We ran ωB97X-D3(BJ) on the transition state of the gas-phase protolysis RuCp2 + CH3CH2OH → Ru(CH3CH2O)Cp + CpH (on the singlet potential energy surface) and found that its incipient H–C bond distance is 1.29 angstrom and its Mayer bond order of the forming H-C bond is 0.59.
When WCl5 on F-terminated wurtzite ZnO(10-10), 11.9 F per nm² (coverage 0.75 per nm², reacted: split into WOCl4 (with O from the surface, on Zn) and Cl (on Zn), 1 W-Cl bond opened) is calculated with r2SCAN+rVV10 (remark: not checked against measurements; the surface is metastable, as it has a lower form; other products may be lower), the adsorption energy with surface reaction, referenced to the gas-phase molecule (exothermic negative) is -2.42 eV.